{"compound": "HgSe (mercury(II) selenide)", "space_group": "Pmmn", "method": "DFT-HSE06", "remark": "doubtful: it includes the strain energy of another functional's geometry", "E_f [eV per atom]": -0.24, "experiment": "HgSe (α, F-43m): formation enthalpy -57.011 kJ/mol (298 K)"}
{"compound": "Mg₂Si (dimagnesium silicide)", "space_group": "P4/nmm", "method": "mBEEF", "remark": "doubtful: it includes the strain energy of another functional's geometry", "E_f [eV per atom]": -0.06, "experiment": "Mg2Si (cubic, Fm-3m): formation enthalpy -63.59 kJ/mol"}